Computed values

Nb4O5 [P42/nmc], interstitial O | DFT-r2SCAN (remark: may include the filling of a band) | single-atom oxygen binding energy in the host: 3.38 eV
Fe2Sr2OSe2F2 [I4/mmm], oxygen self-interstitial (O_i) | DFT-r2SCAN | single-atom oxygen binding energy in the host: 0.57 eV | relaxation volume Ω_rel of an interstitial oxygen atom: 11.7 Å³ | change in the cell's net magnetic moment due to a single oxygen interstitial: 0.00 Bohr magnetons
Ti4HfN4 [I4/m], oxygen in an interstitial position (O_i) | DFT-r2SCAN (remark: with one N atom pushed out of its site, with the framework broken) | single-atom oxygen binding energy in the host: 4.88 eV
ordered ZnTe0.25Se0.75 [R3m], oxygen in an interstitial position (O_i) | r2SCAN+rVV10 | single-atom oxygen binding energy in the host: 0.36 eV | relaxation volume Ω_rel of an interstitial oxygen atom: 10.7 Å³ | change in the cell's net magnetic moment due to a single oxygen interstitial: 0.00 Bohr magnetons
Ga5CuO8 [F-43m], oxygen self-interstitial (O_i) | DFT-r2SCAN (remark: sensitive to the k-mesh, with the framework broken) | single-atom oxygen binding energy in the host: 0.18 eV
Ga2Mg3Ba [C2/m], oxygen in an interstitial position (O_i) | MS2 | single-atom oxygen binding energy in the host: 3.76 eV | relaxation volume Ω_rel of an interstitial oxygen atom: 10.8 Å³ | change in the cell's net magnetic moment due to a single oxygen interstitial: 0.00 Bohr magnetons
Co7Ni3 [Amm2], interstitial O | DFT-r2SCAN | single-atom oxygen binding energy in the host: 0.38 eV | relaxation volume Ω_rel of an interstitial oxygen atom: 9.4 Å³ | change in the cell's net magnetic moment due to a single oxygen interstitial: 0.86 Bohr magnetons
ZnHf3N [Cmcm], oxygen in an interstitial position (O_i) | DFT-r2SCAN | single-atom oxygen binding energy in the host: 4.31 eV | relaxation volume Ω_rel of an interstitial oxygen atom: 6.9 Å³ | change in the cell's net magnetic moment due to a single oxygen interstitial: 0.00 Bohr magnetons
MgSi [P21/m], oxygen in an interstitial position (O_i) | DFT (LDA) | single-atom oxygen binding energy in the host: 4.57 eV | relaxation volume Ω_rel of an interstitial oxygen atom: 6.5 Å³ | change in the cell's net magnetic moment due to a single oxygen interstitial: 0.00 Bohr magnetons
V3Ta2C4 [C2/m], oxygen in an interstitial position (O_i) | DFT-r2SCAN | single-atom oxygen binding energy in the host: 3.28 eV | relaxation volume Ω_rel of an interstitial oxygen atom: 4.2 Å³ | change in the cell's net magnetic moment due to a single oxygen interstitial: 0.00 Bohr magnetons
AlTlZr6 [P4/mmm], oxygen in an interstitial position (O_i) | DFT-r2SCAN | single-atom oxygen binding energy in the host: 5.02 eV | relaxation volume Ω_rel of an interstitial oxygen atom: 4.8 Å³ | change in the cell's net magnetic moment due to a single oxygen interstitial: 0.00 Bohr magnetons
IrNbGe [Pnma], oxygen in an interstitial position (O_i) | DFT-r2SCAN | single-atom oxygen binding energy in the host: 0.71 eV | relaxation volume Ω_rel of an interstitial oxygen atom: 8.2 Å³ | change in the cell's net magnetic moment due to a single oxygen interstitial: 0.00 Bohr magnetons